Compound  Symmetry  Case  Method  Computed VBM–CBM gap [eV]
MgIn$_{2}$S$_{4}$  P-42m  -  DD-RSH-CAM+SOC  3.4
Sr$_{2}$SeH$_{2}$  I4/mmm  with the lattice vectors of Sr$_{2}$TeH$_{2}$  MS2  2.6